Computed values

At the r2SCAN+rVV10 level, a free-standing Hf0.5Zr0.5O2 slab (parent phase: monoclinic P21/c, orientation: (110), cation layers: 6) (bare, with alternating planes of hafnium and zirconium) (remark: this method missed its lab check) shows a percentage change from bulk in the separation of cation layers 1 and 2 (labelled from the surface inwards, mean of upper and lower faces) of -17.4 %, a percentage change from bulk in the separation of cation layers 2 and 3 (labelled from the surface inwards, mean of upper and lower faces) of 8.6 % and a percentage change from bulk in the separation of cation layers 3 and 4 (labelled from the surface inwards, mean of upper and lower faces) of -8.7 %.
At the r2SCAN+rVV10 level, a free-standing ZrO2 slab (parent phase: monoclinic P21/c, orientation: (-101), cation layers: 8) (clean slab) (remark: this method missed its lab check) shows a percentage change from bulk in the separation of cation layers 1 and 2 (labelled from the surface inwards, mean of upper and lower faces) of -12.4 %, a percentage change from bulk in the separation of cation layers 2 and 3 (labelled from the surface inwards, mean of upper and lower faces) of -5.8 %, a percentage change from bulk in the separation of cation layers 3 and 4 (labelled from the surface inwards, mean of upper and lower faces) of 1.2 % and a percentage change from bulk in the separation of cation layers 4 and 5 (labelled from the surface inwards, mean of upper and lower faces) of -3.6 %.
At the r2SCAN+rVV10 level, a free-standing (110) film of 8 cation layers cut from polar orthorhombic (Pca21) HfO2 (polar axis c, with 5 H2O taken up on each face per 36 Å² cell) (remark: not checked against measurements; some molecules are loosely bound and turn easily; sensitive to the arrangement of H) shows a relative change in interlayer spacing from the bulk value for cation layers 1 and 2 (layer 1 at the face with the higher vacuum level) of 0.8 %, a relative change in interlayer spacing from the bulk value for cation layers 2 and 3 (layer 1 at the face with the higher vacuum level) of -0.9 %, a relative change in interlayer spacing from the bulk value for cation layers 3 and 4 (layer 1 at the face with the higher vacuum level) of 1.3 %, a relative change in interlayer spacing from the bulk value for cation layers 4 and 5 (layer 1 at the face with the higher vacuum level) of -0.7 %, a relative change in interlayer spacing from the bulk value for cation layers 5 and 6 (layer 1 at the face with the higher vacuum level) of 1.3 % and a relative change in interlayer spacing from the bulk value for cation layers 6 and 7 (layer 1 at the face with the higher vacuum level) of -1.0 %.
At the r2SCAN+rVV10 level, a free-standing (110) film of 11 cation layers cut from zinc blende (F-43m) GaN (indexed on a 4.5 × 4.5 × 4.5 Å cell, bare) (remark: this method missed its lab check) shows a percentage change from bulk in the separation of cation layers 1 and 2 (labelled from the surface inwards, mean of upper and lower faces) of -15.9 %, a percentage change from bulk in the separation of cation layers 2 and 3 (labelled from the surface inwards, mean of upper and lower faces) of 3.9 %, a percentage change from bulk in the separation of cation layers 3 and 4 (labelled from the surface inwards, mean of upper and lower faces) of -1.4 %, a percentage change from bulk in the separation of cation layers 4 and 5 (labelled from the surface inwards, mean of upper and lower faces) of 0.3 % and a percentage change from bulk in the separation of cation layers 5 and 6 (labelled from the surface inwards, mean of upper and lower faces) of -0.2 %.
At the r2SCAN+rVV10 level, a free-standing (110) film of 10 cation layers cut from rock salt (Fm-3m) MgO (at +2% biaxial strain, bare) (remark: this method missed its lab check) shows a percentage change from bulk in the separation of cation layers 1 and 2 (labelled from the surface inwards, mean of upper and lower faces) of -15.0 %, a percentage change from bulk in the separation of cation layers 2 and 3 (labelled from the surface inwards, mean of upper and lower faces) of 7.7 %, a percentage change from bulk in the separation of cation layers 3 and 4 (labelled from the surface inwards, mean of upper and lower faces) of -3.0 %, a percentage change from bulk in the separation of cation layers 4 and 5 (labelled from the surface inwards, mean of upper and lower faces) of 1.4 % and a percentage change from bulk in the separation of cation layers 5 and 6 (labelled from the surface inwards, mean of upper and lower faces) of -1.1 %.
At the r2SCAN+rVV10 level, a theta-Al2O3 (001) slab model (space group C2/m, 5 cation layers, no substrate) (indices in the a, b, c = 11.8, 2.9, 5.6 Å setting, adsorbate-free) (remark: this method missed its lab check) shows a relative change in interlayer spacing from the bulk value for cation layers 1 and 2 (layer 1 at the face with the higher vacuum level) of 0.0 %, a relative change in interlayer spacing from the bulk value for cation layers 2 and 3 (layer 1 at the face with the higher vacuum level) of -1.0 %, a relative change in interlayer spacing from the bulk value for cation layers 3 and 4 (layer 1 at the face with the higher vacuum level) of -0.3 % and a relative change in interlayer spacing from the bulk value for cation layers 4 and 5 (layer 1 at the face with the higher vacuum level) of 7.4 %.
At the r2SCAN+rVV10 level, a free-standing (100)-oriented anatase TiO2 film (I41/amd, 12 cation layers thick) (clean slab) (remark: this method missed its lab check) shows a relative change in interlayer spacing from the bulk value for cation layers 1 and 2 (layer 1 at the face with the higher vacuum level) of -13.9 %, a relative change in interlayer spacing from the bulk value for cation layers 2 and 3 (layer 1 at the face with the higher vacuum level) of 11.0 %, a relative change in interlayer spacing from the bulk value for cation layers 3 and 4 (layer 1 at the face with the higher vacuum level) of -6.6 %, a relative change in interlayer spacing from the bulk value for cation layers 4 and 5 (layer 1 at the face with the higher vacuum level) of 4.7 %, a relative change in interlayer spacing from the bulk value for cation layers 5 and 6 (layer 1 at the face with the higher vacuum level) of -3.3 % and a relative change in interlayer spacing from the bulk value for cation layers 6 and 7 (layer 1 at the face with the higher vacuum level) of 3.1 %.
According to r2SCAN+rVV10, a free-standing (10-10) film of 3 cation layers cut from wurtzite (P63mc) ZnO (bare) (remark: this method missed its lab check) has a percentage change from bulk in the separation of cation layers 1 and 2 (labelled from the surface inwards, mean of upper and lower faces) of -4.0 %.
At the r2SCAN+rVV10 level, a free-standing (001) film of 6 cation layers cut from β (C2/m) Ga2O3 (indexed on a 12.2 × 3.0 × 5.8 Å cell, at +2% biaxial strain, bare) (remark: this method missed its lab check) shows a percentage change from bulk in the separation of cation layers 1 and 2 (labelled from the surface inwards, mean of upper and lower faces) of 14.1 %, a percentage change from bulk in the separation of cation layers 2 and 3 (labelled from the surface inwards, mean of upper and lower faces) of -0.1 % and a percentage change from bulk in the separation of cation layers 3 and 4 (labelled from the surface inwards, mean of upper and lower faces) of -0.2 %.